{"compound": "aluminium nitride", "system": "Al-site Ca paired with Al-site Ge (CaAl–GeAl), minimum-energy configuration at every charge state", "method": "DFT-HSE06", "remark": "not checked against measurements", "(+/0) defect level above the top of the valence band [eV]": 0.68, "pressure coefficient of ε(+1/0) − EV [meV/GPa]": 1, "rate of change with pressure of EC − ET for the (+1/0) level [meV/GPa]": 42}
{"compound": "alpha-aluminum(III) oxide", "space_group": "R-3c, rhombohedral", "system": "Au interstitial (Au_i), minimum-energy configuration at every charge state", "method": "DFT-r2SCAN", "remark": "a doubtful state; not checked against measurements", "lowest eigenvalue of the elastic dipole tensor in charge state -1, with the Fermi level at the VBM (positive for lattice expansion) [eV]": 32.2, "middle of the three eigenvalues of the elastic dipole P, charge state q = -1, Fermi level pinned at the VBM, P > 0 for expansion [eV]": 44.2, "maximum principal elastic dipole, charge -1, EF − E_VBM = 0 (positive for expansion) [eV]": 52.2}